cubic ordered Mg₀.₈₇₅Zn₀.₁₂₅ (space group Fm3̄m) by SOGGA => bulk modulus B0 41 GPa